First-principles data

| crystal | symmetry | case | method | remark | formation enthalpy [eV] |
|---|---|---|---|---|---|
| NaLiNb2O6 | R3 | neutral Na-on-Li antisite, 40-atom cell, from the pure elements | PET-OMat-S (machine-learned potential) | - | 0.36 |
| LiMg7 | P-6m2 | neutral Mg vacancy (site 2 of 3), under +0.5% of biaxial strain in the (0001) plane, 48-atom cell, Li-rich | DFT-PBEsol | - | 0.85 |
| W<sub>2</sub>Mo<sub>2</sub>SSe<sub>7</sub> | P3m1, No. 156 | neutral Se-on-W antisite defect (next to 6 Se), 36-atom host supercell, chemical potentials taken from the elemental phases | r²SCAN+D3(BJ) | - | 5.12 |
| MgCu2-type SrPt<sub>2</sub> | - | neutral interstitial H atom, in the platinum-rich limit, using a cell of 24 atoms | DFT-PBEsol | doubtful: it includes the strain energy of another functional's geometry | -0.04 |
| Nb2AsP | Cc | neutral P vacancy (site 1 of 2), 32-atom cell, from the pure elements | DFT-r2SCAN | - | 4.68 |
| rutile GeO<sub>2</sub> | P4<sub>2</sub>/mnm, No. 136 | neutral interstitial Li atom, in the oxygen-rich limit, using a cell of 24 atoms | MACE-MPA-0+D3(BJ) (machine-learned potential) | - | -0.79 |
| ZnTe | P63mc | neutral Te vacancy (site 1 of 3), 36-atom cell, Te-rich | vdW-DF-C09 | doubtful: it includes the strain energy of another functional's geometry | 2.96 |
| HfCo<sub>2</sub> | Fd-3m, No. 227 | neutral Hf-on-Co antisite defect, in the hafnium-rich limit, using a cell of 24 atoms | DFT-PBEsol | - | 0.73 |
| corundum-type Cr<sub>2</sub>O<sub>3</sub> | - | neutral interstitial H atom, in the chromium-rich limit, using a cell of 40 atoms | r²SCAN+rVV10 | doubtful: it includes the strain energy of another functional's geometry | 2.23 |
| Ge5STe4 | Cm | neutral Te vacancy (site 3 of 4), 30-atom cell, from the pure elements | DFT-PBE | - | 2.27 |
| graphite (C) | P6<sub>3</sub>/mmc, No. 194 | neutral C self-interstitial, 48-atom host supercell, chemical potentials taken from the elemental phases | DFT (LDA) | doubtful: it includes the strain energy of another functional's geometry | 7.07 |
| Na<sub>2</sub>PS<sub>3</sub> | C2/m, No. 12 | neutral vacancy on the Na sublattice (site 2 of 2), 36-atom host supercell, chemical potentials taken from the elemental phases | DFT-PBEsol | - | 3.11 |
| Si<sub>4</sub>GeC<sub>3</sub> | P-43m, No. 215 | neutral vacancy on the Si sublattice, 32-atom host supercell, chemical potentials taken from the elemental phases | revPBE | doubtful: it includes the strain energy of another functional's geometry | 0.79 |
| FePtNi<sub>6</sub> | P4/mmm, No. 123 | neutral vacancy on the Ni sublattice (next to 4 Fe and 8 Ni), 32-atom host supercell, chemical potentials taken from the elemental phases | DFT-PBE | - | 1.66 |
| YScAl<sub>4</sub>N<sub>6</sub> | Cm, No. 8 | neutral vacancy on the Al sublattice (site 2 of 2), 36-atom host supercell, chemical potentials taken from the elemental phases | DFT-PBEsol | - | 9.15 |
| Ga<sub>3</sub>AlAs<sub>4</sub> | Pmm2, No. 25 | neutral vacancy on the As sublattice (next to 4 Ga), 32-atom host supercell, chemical potentials taken from the elemental phases | PET-OMat-S (machine-learned potential) | - | 3.01 |
| Cu<sub>2</sub>SeTe | Pmm2, No. 25 | neutral vacancy on the Se sublattice, 32-atom host supercell, chemical potentials taken from the elemental phases | DFT-r2SCAN | doubtful: it includes the strain energy of another functional's geometry | 0.77 |
| BeCd<sub>4</sub>Zn<sub>3</sub>Te<sub>8</sub> | Pm, No. 6 | neutral vacancy on the Cd sublattice (site 4 of 4), 32-atom host supercell, chemical potentials taken from the elemental phases | DFT-PBE | doubtful: it includes the strain energy of another functional's geometry | 0.95 |
| GaBP<sub>2</sub> | R3m, No. 160 | neutral vacancy on the Ga sublattice, 28-atom supercell under +1% (0001) biaxial strain ({111} of the parent cubic lattice), pure-element chemical potentials | DFT-PBEsol | doubtful: it includes the strain energy of another functional's geometry | 2.40 |
| TaNbAl<sub>6</sub> | C2/m, No. 12 | neutral vacancy on the Al sublattice (next to 8 Al, 3 Nb and 1 Ta), 24-atom host supercell, chemical potentials taken from the elemental phases | PET-OMAD-S (machine-learned potential) | - | 2.13 |
| Be<sub>12</sub>Pt | I4/mmm, No. 139 | neutral interstitial C atom, in the platinum-rich limit, using a cell of 52 atoms | MACE-MPA-0 (machine-learned potential) | - | 2.94 |
| CuAgBr<sub>2</sub> | P-4m2, No. 115 | neutral vacancy on the Ag sublattice, 32-atom host supercell, chemical potentials taken from the elemental phases | PW91 | doubtful: it includes the strain energy of another functional's geometry | -0.39 |
| Ga3AlN2P2 | Cm | neutral H interstitial, 32-atom cell, from the pure elements | DFT-PBEsol | - | 0.71 |
| KLi<sub>2</sub>PS<sub>4</sub> | I-42m, No. 121 | neutral Li-on-P antisite defect, 32-atom host supercell, chemical potentials taken from the elemental phases | optB86b-vdW | doubtful: it includes the strain energy of another functional's geometry | 2.74 |